{"formula": "La4Ni3Al16", "sg": "P4/mmm", "xc": "r2SCAN meta-GGA", "450 nm reflectance [%]": 61, "550 nm reflectance [%]": 58, "633 nm reflectance [%]": 57, "650 nm reflectance [%]": 57}
{"formula": "BaSrPd4Sn2", "sg": "P-6m2, hexagonal", "xc": "r2SCAN meta-GGA", "450 nm reflectance [%]": 39, "550 nm reflectance [%]": 46, "633 nm reflectance [%]": 53, "650 nm reflectance [%]": 56}
{"formula": "Ni2Cu3Al", "sg": "Cmmm, orthorhombic", "xc": "r2SCAN meta-GGA", "450 nm reflectance [%]": 58, "550 nm reflectance [%]": 57, "633 nm reflectance [%]": 61, "650 nm reflectance [%]": 61}
{"formula": "MnFeIr4Ga2", "sg": "P4/mmm, tetragonal", "xc": "r2SCAN meta-GGA", "450 nm reflectance [%]": 50, "550 nm reflectance [%]": 52, "633 nm reflectance [%]": 51, "650 nm reflectance [%]": 51}
{"formula": "YScZnGa", "sg": "F-43m", "xc": "r2SCAN meta-GGA", "450 nm reflectance [%]": 50, "550 nm reflectance [%]": 55, "633 nm reflectance [%]": 56, "650 nm reflectance [%]": 56}
{"formula": "Pd5CuZn6", "sg": "Cmmm", "xc": "r2SCAN meta-GGA", "450 nm reflectance [%]": 46, "550 nm reflectance [%]": 57, "633 nm reflectance [%]": 68, "650 nm reflectance [%]": 69}
{"formula": "LaAuSn2", "sg": "P21/m, monoclinic", "xc": "r2SCAN meta-GGA", "450 nm reflectance [%]": 56, "550 nm reflectance [%]": 55, "633 nm reflectance [%]": 55, "650 nm reflectance [%]": 56}
{"formula": "LaB2C", "sg": "R-3m, rhombohedral", "xc": "r2SCAN meta-GGA", "450 nm reflectance [%]": 37, "550 nm reflectance [%]": 40, "633 nm reflectance [%]": 41, "650 nm reflectance [%]": 41}
{"formula": "Sr3In2Ga4", "sg": "C2/m, monoclinic", "xc": "r2SCAN meta-GGA", "450 nm reflectance [%]": 42, "550 nm reflectance [%]": 41, "633 nm reflectance [%]": 53, "650 nm reflectance [%]": 53}
{"formula": "Ca4In2Al", "sg": "R-3m", "xc": "r2SCAN meta-GGA", "450 nm reflectance [%]": 55, "550 nm reflectance [%]": 61, "633 nm reflectance [%]": 59, "650 nm reflectance [%]": 59}
{"formula": "Mg3Zr2Ga3", "sg": "Pmmm, orthorhombic", "xc": "r2SCAN meta-GGA", "450 nm reflectance [%]": 53, "550 nm reflectance [%]": 54, "633 nm reflectance [%]": 52, "650 nm reflectance [%]": 51}
{"formula": "MgFeGe", "sg": "P4/nmm", "xc": "r2SCAN meta-GGA", "450 nm reflectance [%]": 40, "550 nm reflectance [%]": 40, "633 nm reflectance [%]": 45, "650 nm reflectance [%]": 48}
{"formula": "Nb2PTe2", "sg": "R-3m, rhombohedral", "xc": "r2SCAN+rVV10", "450 nm reflectance [%]": 44, "550 nm reflectance [%]": 51, "633 nm reflectance [%]": 45, "650 nm reflectance [%]": 43}
{"formula": "Mg3NiIn", "sg": "C2/m, monoclinic", "xc": "r2SCAN meta-GGA", "450 nm reflectance [%]": 69, "550 nm reflectance [%]": 67, "633 nm reflectance [%]": 67, "650 nm reflectance [%]": 68}
{"formula": "Sc3Au9Zn2", "sg": "Immm, orthorhombic", "xc": "r2SCAN meta-GGA", "450 nm reflectance [%]": 47, "550 nm reflectance [%]": 55, "633 nm reflectance [%]": 63, "650 nm reflectance [%]": 64}
{"formula": "inverse Heusler TiFe2Co", "xc": "r2SCAN meta-GGA", "450 nm reflectance [%]": 53, "550 nm reflectance [%]": 57, "633 nm reflectance [%]": 54, "650 nm reflectance [%]": 53}
{"formula": "Zr2Al", "sg": "Cmcm, orthorhombic", "xc": "r2SCAN meta-GGA", "450 nm reflectance [%]": 54, "550 nm reflectance [%]": 56, "633 nm reflectance [%]": 57, "650 nm reflectance [%]": 57}
{"formula": "La8Bi3Te4Se", "sg": "R-3m, rhombohedral", "xc": "r2SCAN+rVV10", "450 nm reflectance [%]": 32, "550 nm reflectance [%]": 27, "633 nm reflectance [%]": 27, "650 nm reflectance [%]": 26}
{"formula": "ScNiB4", "sg": "I4/mmm, tetragonal", "xc": "r2SCAN meta-GGA", "450 nm reflectance [%]": 44, "550 nm reflectance [%]": 48, "633 nm reflectance [%]": 52, "650 nm reflectance [%]": 51}
{"formula": "Zr3NbZn2", "sg": "Cmmm", "xc": "r2SCAN meta-GGA", "450 nm reflectance [%]": 56, "550 nm reflectance [%]": 55, "633 nm reflectance [%]": 52, "650 nm reflectance [%]": 52}
{"formula": "Hf3Ta3N", "sg": "Fd-3m, cubic", "xc": "r2SCAN meta-GGA", "450 nm reflectance [%]": 52, "550 nm reflectance [%]": 49, "633 nm reflectance [%]": 52, "650 nm reflectance [%]": 52}
{"formula": "Pt2As", "sg": "P63/mmc, hexagonal", "xc": "r2SCAN meta-GGA", "450 nm reflectance [%]": 51, "550 nm reflectance [%]": 60, "633 nm reflectance [%]": 61, "650 nm reflectance [%]": 62}
{"formula": "GeAs3", "sg": "R-3m, rhombohedral", "xc": "r2SCAN+rVV10", "450 nm reflectance [%]": 50, "550 nm reflectance [%]": 47, "633 nm reflectance [%]": 44, "650 nm reflectance [%]": 43}
{"formula": "TiNb2Pt", "sg": "P42/mmc", "xc": "r2SCAN meta-GGA", "450 nm reflectance [%]": 64, "550 nm reflectance [%]": 66, "633 nm reflectance [%]": 67, "650 nm reflectance [%]": 67}